Calculated properties

- amorphous InGaZnO$_4$ with a low mass density of 5.53 g cm⁻³, In atom (neighbours O at 2.10, 2.12, 2.13 and 2.15 Å; nearest metal Ga at 3.08 Å; 2.22 Å from the defect) at an O vacancy holding one H (charge 0; as H on metal; the missing O was bonded to 2 In and 1 Ga; nearest metals In at 1.9 Å, Ga at 2.0 Å, In at 2.2 Å, Zn at 3.9 Å and Zn at 3.9 Å): LAK on r²SCAN geometries (remark: a learned potential made the glass; this form is never the stable one in HSE06) net s spin on the atom (in its PAW sphere) 0.061 electrons, net p spin on the atom (in its PAW sphere) 0.054 electrons, net d spin on the atom (in its PAW sphere) 0.009 electrons